{"formula": "BaV3O8", "sg": "P21/m", "case": "(10-1) surface", "xc": "r2SCAN+U", "H₂O adsorption energy (ΔE_ads) at a cationic metal or metalloid center [eV]": -0.81, "CO adsorption energy (ΔE_ads) at a cationic metal or metalloid center [eV]": -0.27, "cation-site adsorption energy of CO relative to that of H₂O [eV]": 0.54}
{"formula": "Li₄Cr₂Ti₃V₃O₁₆ (11̄0)", "sg": "P1", "case": "on: cation", "xc": "r2SCAN+U", "remark": "with the H2O split", "H₂O adsorption energy (ΔE_ads) at a cationic metal or metalloid center [eV]": -1.18, "cation-site adsorption energy of H₂O relative to that of NH₃ [eV]": -0.05}
{"formula": "SrV4O10", "sg": "P-1", "case": "(001) surface", "xc": "r2SCAN+U", "H₂O adsorption energy (ΔE_ads) at a cationic metal or metalloid center [eV]": -0.50, "CO adsorption energy (ΔE_ads) at a cationic metal or metalloid center [eV]": -0.15, "cation-site adsorption energy of CO relative to that of H₂O [eV]": 0.34}
{"formula": "BaB₂S₃O₁₃ (010)", "sg": "Pnma", "xc": "r²SCAN", "H₂O adsorption energy (ΔE_ads) at a cationic metal or metalloid center [eV]": -0.81, "NH₃ adsorption energy (ΔE_ads) at a cationic metal or metalloid center [eV]": -0.86, "cation-site adsorption energy of H₂O relative to that of NH₃ [eV]": 0.06}
{"formula": "MgVO₃ (111)", "sg": "Cmcm", "xc": "r2SCAN+U", "H₂O adsorption energy (ΔE_ads) at a cationic metal or metalloid center [eV]": -0.84, "NH₃ adsorption energy (ΔE_ads) at a cationic metal or metalloid center [eV]": -0.95, "cation-site adsorption energy of H₂O relative to that of NH₃ [eV]": 0.11}
{"formula": "FeO (101̄)", "sg": "C2/c", "xc": "r2SCAN+U", "H₂O adsorption energy (ΔE_ads) at a cationic metal or metalloid center [eV]": -0.49, "NH₃ adsorption energy (ΔE_ads) at a cationic metal or metalloid center [eV]": -0.55, "cation-site adsorption energy of H₂O relative to that of NH₃ [eV]": 0.07}
{"formula": "CaLaFeSbO₆ (112̄)", "sg": "P1", "xc": "r2SCAN+U", "remark": "with the H2O split", "H₂O adsorption energy (ΔE_ads) at a cationic metal or metalloid center [eV]": -2.32}
{"formula": "PbZrO₄ (001)", "sg": "I4₁/a", "xc": "r²SCAN", "H₂O adsorption energy (ΔE_ads) at a cationic metal or metalloid center [eV]": -0.96, "NH₃ adsorption energy (ΔE_ads) at a cationic metal or metalloid center [eV]": -1.06, "cation-site adsorption energy of H₂O relative to that of NH₃ [eV]": 0.10}
{"formula": "Ni5O8", "sg": "R-3m", "case": "(0001) surface, on: cation", "xc": "r2SCAN+U", "H₂O adsorption energy (ΔE_ads) at a cationic metal or metalloid center [eV]": -1.57, "NH₃ adsorption energy (ΔE_ads) at a cationic metal or metalloid center [eV]": -1.89, "cation-site adsorption energy of H₂O relative to that of NH₃ [eV]": 0.32}
{"formula": "Gd₂Si₂O₇ (100)", "sg": "Pnma", "xc": "r²SCAN", "H₂O adsorption energy (ΔE_ads) at a cationic metal or metalloid center [eV]": -1.48, "NH₃ adsorption energy (ΔE_ads) at a cationic metal or metalloid center [eV]": -1.32, "cation-site adsorption energy of H₂O relative to that of NH₃ [eV]": -0.16}
{"formula": "β-Fe₂O₃ (111)", "xc": "r2SCAN+U", "remark": "with the H2O split", "H₂O adsorption energy (ΔE_ads) at a cationic metal or metalloid center [eV]": -1.19, "cation-site adsorption energy of H₂O relative to that of NH₃ [eV]": -0.21}
{"formula": "Al₄V₂O₉ (011̄2)", "sg": "P3̄c1", "xc": "r2SCAN+U", "remark": "with the H2O split", "H₂O adsorption energy (ΔE_ads) at a cationic metal or metalloid center [eV]": -1.58, "cation-site adsorption energy of CO relative to that of H₂O [eV]": 0.61}
{"formula": "K₂Co₃V₂O₈(OH)₂ (100)", "sg": "C2/m", "xc": "r2SCAN+U", "H₂O adsorption energy (ΔE_ads) at a cationic metal or metalloid center [eV]": -1.02, "NH₃ adsorption energy (ΔE_ads) at a cationic metal or metalloid center [eV]": -0.75, "cation-site adsorption energy of H₂O relative to that of NH₃ [eV]": -0.27}
{"formula": "Sc₆MoO₁₂ (0001)", "sg": "R3̄", "xc": "r²SCAN", "H₂O adsorption energy (ΔE_ads) at a cationic metal or metalloid center [eV]": -0.82, "CO adsorption energy (ΔE_ads) at a cationic metal or metalloid center [eV]": -0.31, "cation-site adsorption energy of CO relative to that of H₂O [eV]": 0.52}
{"formula": "V3O5", "sg": "P2/c", "case": "(001) surface", "xc": "r2SCAN+U", "remark": "with the H2O split", "H₂O adsorption energy (ΔE_ads) at a cationic metal or metalloid center [eV]": -1.57, "cation-site adsorption energy of H₂O relative to that of NH₃ [eV]": -0.21}
{"formula": "Bi₂CoMnO₆ (111)", "sg": "C2/c", "xc": "r2SCAN+U", "remark": "with the H2O split", "H₂O adsorption energy (ΔE_ads) at a cationic metal or metalloid center [eV]": -1.08, "cation-site adsorption energy of CO relative to that of H₂O [eV]": 0.43}
{"formula": "In₂V₂O₇ (010)", "sg": "C2/m", "case": "on: cation, u: V 4", "xc": "r2SCAN+U with 4 eV on V", "H₂O adsorption energy (ΔE_ads) at a cationic metal or metalloid center [eV]": -0.64, "NH₃ adsorption energy (ΔE_ads) at a cationic metal or metalloid center [eV]": -0.61, "cation-site adsorption energy of H₂O relative to that of NH₃ [eV]": -0.03}
{"formula": "SrAs₂O₆ (101̄1)", "sg": "P3̄1m", "xc": "r²SCAN", "H₂O adsorption energy (ΔE_ads) at a cationic metal or metalloid center [eV]": -0.90, "NH₃ adsorption energy (ΔE_ads) at a cationic metal or metalloid center [eV]": -0.86, "cation-site adsorption energy of H₂O relative to that of NH₃ [eV]": -0.04}
{"formula": "InCrO₃ (112̄0)", "sg": "R3c", "case": "on: cation", "xc": "r²SCAN", "remark": "with the H2O split", "H₂O adsorption energy (ΔE_ads) at a cationic metal or metalloid center [eV]": -1.89, "cation-site adsorption energy of H₂O relative to that of NH₃ [eV]": -0.41}
{"formula": "KMnO2", "sg": "C2/m", "case": "(10-1) surface", "xc": "r2SCAN+U", "H₂O adsorption energy (ΔE_ads) at a cationic metal or metalloid center [eV]": -0.81, "CO adsorption energy (ΔE_ads) at a cationic metal or metalloid center [eV]": -0.19, "cation-site adsorption energy of CO relative to that of H₂O [eV]": 0.62}
{"formula": "CaCrO₄ (100)", "sg": "I4₁/amd", "xc": "r²SCAN", "H₂O adsorption energy (ΔE_ads) at a cationic metal or metalloid center [eV]": -0.68, "NH₃ adsorption energy (ΔE_ads) at a cationic metal or metalloid center [eV]": -0.75, "cation-site adsorption energy of H₂O relative to that of NH₃ [eV]": 0.07}
{"formula": "Li₄FeNbW₂O₁₂ (110)", "sg": "P1", "xc": "r2SCAN+U", "H₂O adsorption energy (ΔE_ads) at a cationic metal or metalloid center [eV]": -1.37, "CO adsorption energy (ΔE_ads) at a cationic metal or metalloid center [eV]": -0.50, "cation-site adsorption energy of CO relative to that of H₂O [eV]": 0.88}
{"formula": "Ba₂GeO₄ (001)", "sg": "Pna2₁", "xc": "r²SCAN", "H₂O adsorption energy (ΔE_ads) at a cationic metal or metalloid center [eV]": -1.13, "NH₃ adsorption energy (ΔE_ads) at a cationic metal or metalloid center [eV]": -0.72, "cation-site adsorption energy of H₂O relative to that of NH₃ [eV]": -0.41}
{"formula": "Sr₂InTaO₆ (110)", "sg": "I4/m", "xc": "r²SCAN", "remark": "with the H2O split", "H₂O adsorption energy (ΔE_ads) at a cationic metal or metalloid center [eV]": -1.86, "cation-site adsorption energy of CO relative to that of H₂O [eV]": 1.36}